DFT results

compound	space group	case	measured	method	remark	result
Sn2Ti2S7Se	-	2D sheet, +3.2% uniaxial strain along the shortest lattice vector, other dimensions fixed	-	DFT (PBEsol)	-	density of states within about 0.2 eV of the Fermi level 0.152 states/eV per atom; uniaxial stress, positive in tension 1.986 N/m
barium ferroniobate	P4/mmm, No. 123	under an applied pressure of 7.5 GPa	-	revTPSS	-	density of states within about 0.2 eV of the Fermi level 0.245 states/eV per atom; spin polarisation near the Fermi level -41.33 %; largest spin moment on one atom 3.481 μB
Al3TiO6	R3, No. 146	-	-	DFT (r2SCAN)	-	density of states within about 0.2 eV of the Fermi level 0.419 states/eV per atom; spin polarisation near the Fermi level 100 %; largest spin moment on one atom 0.908 μB
rutile VO2	P42/mnm	-2% biaxial strain in the (001) plane	-	DFT (PBEsol)	-	density of states within about 0.2 eV of the Fermi level 0.506 states/eV per atom; spin polarisation near the Fermi level 91.86 %; largest spin moment on one atom 1.025 μB; mean in-plane stress, positive in tension -9.485 GPa
TiMoN2	R-3m	-	-	DFT (PBEsol)	-	density of states within about 0.2 eV of the Fermi level 0.554 states/eV per atom; mean Fermi velocity 5.365 10⁵ m/s
molybdenum	-	-	shear modulus 125 GPa (polycrystal, 293 K), Young's modulus 320 GPa (bcc), C11 460 GPa (single crystal, 293 K, ultrasonic), C12 173 GPa (bcc)	DFT (PBE)	-	density of states within about 0.2 eV of the Fermi level 0.633 states/eV per atom; mean Fermi velocity 7.740 10⁵ m/s; shear modulus (Hill average) 117.4 GPa; Young's modulus (Hill average) 306.4 GPa; elastic constant C11 460.5 GPa; elastic constant C12 161.4 GPa
GaSbP2	P-4m2, No. 115	-	-	PBEsol+D3(BJ)	-	density of states within about 0.2 eV of the Fermi level 0.521 states/eV per atom; mean Fermi velocity 5.652 10⁵ m/s
Ni3Pt	Pmmm, No. 47	uniaxial strain ∥ [010]: +0.8%	-	DFT-LDA	-	density of states within about 0.2 eV of the Fermi level 1.680 states/eV per atom; spin polarisation near the Fermi level -63.18 %; largest spin moment on one atom 0.667 μB
NiCo4Rh	P3m1, No. 156	-	-	DFT-LDA	-	density of states within about 0.2 eV of the Fermi level 1.351 states/eV per atom; spin polarisation near the Fermi level -37.43 %; largest spin moment on one atom 1.648 μB
rock-salt vanadium(IV) carbide	Fm-3m, No. 225	-	-	DFT (PBE)	-	density of states within about 0.2 eV of the Fermi level 0.546 states/eV per atom; mean Fermi velocity 4.779 10⁵ m/s
SnSeTe	-	2D sheet	-	DFT-LDA	-	density of states within about 0.2 eV of the Fermi level 0.603 states/eV per atom
ReMo2S6	Cm, No. 8	-	-	PBE+D3(BJ)	-	density of states within about 0.2 eV of the Fermi level 0.487 states/eV per atom
PtBi2	P31m	+2.4% biaxial strain in the (0001) plane	-	PW91	-	density of states within about 0.2 eV of the Fermi level 0.503 states/eV per atom
Rh3Pb2S2	R-3m	+2% biaxial strain in the (0001) plane	-	DFT (r2SCAN)	-	density of states within about 0.2 eV of the Fermi level 0.576 states/eV per atom
Ni2Pt3CoFe2	Pmm2, No. 25	strained +4.5% in shear between [001] and [010]	-	DFT (PBE)	-	density of states within about 0.2 eV of the Fermi level 0.670 states/eV per atom; spin polarisation near the Fermi level -49.57 %; largest spin moment on one atom 3.058 μB; energy relative to the unstrained cell 9.441 meV/atom; shear stress 5.129 GPa
Fe2CoNi	Cmcm	on the lattice of Fe2CoPd	-	DFT (PBEsol)	-	density of states within about 0.2 eV of the Fermi level 0.956 states/eV per atom; spin polarisation near the Fermi level -67.99 %; largest spin moment on one atom 2.824 μB
Zr4CN3	Pmmm, No. 47	cell parameters taken from Ti4CN3	-	DFT (PBE)	-	density of states within about 0.2 eV of the Fermi level 0.251 states/eV per atom
NbTaP2	P-3m1, No. 164	-	-	PW91	-	density of states within about 0.2 eV of the Fermi level 0.509 states/eV per atom
Fe2Co4InAl	R-3m	+2.4% biaxial strain in the (0001) plane	-	DFT (PBE)	doubtful	density of states within about 0.2 eV of the Fermi level 0.331 states/eV per atom; spin polarisation near the Fermi level 31.59 %
SnIn2Ag2	Cm, No. 8	(100) biaxial strain, ε = +2%	-	DFT (PBEsol)	-	density of states within about 0.2 eV of the Fermi level 0.387 states/eV per atom; energy relative to the unstrained cell 0.941 meV/atom; mean in-plane stress, positive in tension 0.696 GPa
TiZrGe2Si2	C2, No. 5	(001) biaxial strain, ε = +3%	-	rSCAN	-	density of states within about 0.2 eV of the Fermi level 0.330 states/eV per atom
Ge2SiC	P3m1	+3% biaxial strain in the (0001) plane	-	DFT-LDA	doubtful	density of states within about 0.2 eV of the Fermi level 0.128 states/eV per atom
gold	-	-	-	WC	-	density of states within about 0.2 eV of the Fermi level 0.298 states/eV per atom; mean Fermi velocity 13.02 10⁵ m/s
AgYSi	P-62m, No. 189	-	-	DFT (r2SCAN)	doubtful	density of states within about 0.2 eV of the Fermi level 0.129 states/eV per atom
SnSTe	R3m, No. 160	-	-	DFT (r2SCAN)	-	density of states within about 0.2 eV of the Fermi level 0.644 states/eV per atom; mean Fermi velocity 5.699 10⁵ m/s
Ni2OsSi	Fm-3m, No. 225	cell parameters taken from MnNi2Si	-	DFT (PBEsol)	-	density of states within about 0.2 eV of the Fermi level 0.968 states/eV per atom; mean Fermi velocity 2.160 10⁵ m/s; elastic constant C11 228.5 GPa; elastic constant C12 396.0 GPa; elastic constant C44 46.11 GPa; largest spin moment on one atom 0.000 μB
TaZrSr2O6	P4/mmm, No. 123	-	-	DFT (PBEsol)	-	density of states within about 0.2 eV of the Fermi level 0.209 states/eV per atom
PdAuAg2	Pmm2	-3% biaxial strain in the (001) plane, other dimensions held	-	DFT (PBEsol)	doubtful: the k-mesh, or the interpolation on it, may be too coarse	density of states within about 0.2 eV of the Fermi level 0.290 states/eV per atom; mean Fermi velocity 9.580 10⁵ m/s
NiNbGe2Si2	F222, No. 22	-	-	DFT (PBEsol)	-	density of states within about 0.2 eV of the Fermi level 0.638 states/eV per atom
Al4AsSb3	Cmmm, No. 65	under an applied pressure of 4 GPa	-	DFT (PBEsol)	-	density of states within about 0.2 eV of the Fermi level 0.439 states/eV per atom
InZnY	Imma, No. 74	-	-	DFT (r2SCAN)	-	density of states within about 0.2 eV of the Fermi level 0.716 states/eV per atom
Ni3Ir3GeSi2	P-6, No. 174	(0001) biaxial strain, ε = -2.25%	-	DFT (r2SCAN)	-	density of states within about 0.2 eV of the Fermi level 0.522 states/eV per atom